First-principles data

Compound & Space group & Case & Theory & Remark & Result \\
\hline
CoMgRuTa & No. 216 & rhodium incorporated on the cobalt sublattice, 1-in-8 replacement & DFT-HSE06 & - & DOS near EF (about ±0.4 eV) 0.124 states/eV per atom \\
Ag2MgS2SiTe2 & No. 5 & - & PET-MAD-S 1.6+D3(BJ) (machine-learned potential) & - & polycrystalline shear wave velocity 1.749 km s⁻¹; Debye temperature (elastic) 199.7 K \\
monteponite (CdO) & - & (001)-oriented surface, slab thickness = 21.2 Å & DFT-PBEsol & doubtful: two programs disagree under PBEsol & spectral absorptance of the suspended film at a wavelength of 589 nm 6.741 % \\
Tl2CdTiO4 & I-4 & - & r²SCAN50+SOC & - & calculated energy band gap 5.3 eV \\
ordered Cs0.5Rb1.5Te0.5S0.5Se2 & No. 8 & - & MACE-MPA-0 (machine-learned potential) & - & polycrystalline shear wave velocity 1.291 km s⁻¹; Debye temperature (elastic) 127.3 K \\
MgZnCdSe2Te & Cmc21 & - & DFT-r2SCAN & - & volume 28 Å^3/atom \\
MgRuAs & P-62m & (10-10) surface, 17.3 Å film & rMS-RPBEl & - & vacuum work function 4.1 eV \\
TlSe-type InGaSe2 & I4/mcm & neutral Ga-on-Se antisite, 32-atom cell, from the pure elements & PET-OMat-S (machine-learned potential) & - & E_form 2.4 eV \\
Ca3YAl8 & P3m1 & Si substituting for Al (site 3 of 4), 1 in 24 & PET-OMAD-S (machine-learned potential) & - & energy of substitution -0.2 eV \\
ordered Ge0.0625Si0.9375 & No. 146 & antimony incorporated on the silicon sublattice (site 5 of 7), 1-in-30 replacement & DFT-HSE06 & doubtful: it includes the strain energy of another functional's geometry & energy of substitution 0.7 eV \\
AlGaS3 & No. 1 & neutral aluminum vacancy defect (4-fold site), calculated in a cell of 30 atoms & HSE06@PBE & - & calculated largest eigenvalue gap in the neighborhood of the Fermi level 1.056 eV; calculated gap between the highest occupied and lowest unoccupied levels 1.049 eV; net spin magnetization integrated over the cell 1 Bohr magnetons; maximum site-projected spin moment 0.292 Bohr magnetons \\
InLiO6Si2 pyroxene & - & (001)-oriented surface, slab thickness = 7.6 Å & DFT-r2SCAN & - & surface energy 1.6 J m⁻² \\
L21 Co2FeSi & - & magnesium incorporated on the silicon sublattice, 1-in-8 replacement & DFT-r2SCAN & doubtful: two programs disagree under PBEsol & DOS near EF (about ±0.4 eV) 0.213 states/eV per atom \\
Mo4Ta3 & No. 166 & (0001)-oriented surface, slab thickness = 6.5 Å & r²SCAN+SOC & - & DOS near EF (about ±0.2 eV) 1.300 states/eV per atom \\
NbNiSi & P4/nmm & (100) surface, 5.3 Å film & DFT-PBEsol & - & surface energy 3.0 J m⁻² \\
Ni2SeTeY7 & No. 44 & - & DFT-r2SCAN & - & average nearest-neighbor distance around Se (CN = 7) 3.051 angstrom \\